Calculated properties

optB88-vdW//rev-vdW-DF2 gives PF on Si-terminated h-MoSi₂(101̄1) (remark: the same calculation in rev-vdW-DF2 missed its lab check) a formation energy relative to HF(g), PH₃(g) and H₂(g) of -1.14 eV.

optB88-vdW//rev-vdW-DF2 predicts that adsorbed Si₂ on Ir(211) (remark: the same calculation in rev-vdW-DF2 missed its lab check; some starts fell apart, so it may be short-lived) has a formation energy relative to SiH₄(g) and H₂(g) of -3.18 eV.